Crystal  Functional  Remark  Result
P4/mmm BaNb4O6(001) on I-42d CuGaTe2(110)  r²SCAN+rVV10  this method failed a lab check: work of separation  interfacial work of separation 0.737 J/m^2
CaSnO3(001) covered by Bi(0001)  r²SCAN+rVV10  this method failed a lab check: a work of adhesion's change between two substrates  interfacial work of separation 0.470 J/m^2; min(W_sep, 2γ_metal) 0.470 J/m^2
As2O5(100)/monoclinic Ga2O3(100)  r²SCAN+rVV10  -  interfacial work of separation 0.597 J/m^2; minimum atom–atom distance between film and substrate 1.47 angstrom; interfacial dipole energy 1.26 eV
WN(10-10)/Te(10-10)  r²SCAN+rVV10  this method failed a lab check: work of separation  interfacial work of separation 1.16 J/m^2
P63/mmc Hf(0001) on P-3m1 CaMg2Bi2(0001)  r²SCAN+rVV10  this method failed a lab check: work of separation  interfacial work of separation 1.69 J/m^2
Co3O4(100)/InGaN2(100) [wurtzite (11-20)]  r²SCAN+rVV10  -  interfacial work of separation 3.08 J/m^2; minimum atom–atom distance between film and substrate 1.86 angstrom; interfacial dipole energy 0.283 eV
GeS(001)/InSe(0001) (P63/mmc)  r²SCAN+rVV10  -  interfacial work of separation 0.192 J/m^2; minimum atom–atom distance between film and substrate 3.34 angstrom; interfacial dipole energy 0.0551 eV
K3OI(100)/KF(100)  r²SCAN+rVV10  -  interfacial work of separation 0.541 J/m^2; minimum atom–atom distance between film and substrate 2.64 angstrom; interfacial dipole energy 0.795 eV
Ca3Ti2O7(100)/CaTiO3(010)  r²SCAN+rVV10  -  interfacial work of separation 2.99 J/m^2; minimum atom–atom distance between film and substrate 1.94 angstrom; interfacial dipole energy -2.45 eV
rhombohedral BaTiO3(11-20)/CaCN2(11-20)  r²SCAN+rVV10  -  interfacial work of separation 1.20 J/m^2; minimum atom–atom distance between film and substrate 2.16 angstrom; interfacial dipole energy 0.577 eV
Mo2C(110) covered by Sr(111)  r²SCAN+rVV10  -  interfacial work of separation 2.23 J/m^2; contact angle θ 0 deg; interlayer distance at the interface 2.10 angstrom
Amm2 BaTiO3(010) on P63/m Si3N4(10-10)  r²SCAN+rVV10  -  interfacial work of separation 1.67 J/m^2; minimum atom–atom distance between film and substrate 1.63 angstrom; interfacial dipole energy -1.20 eV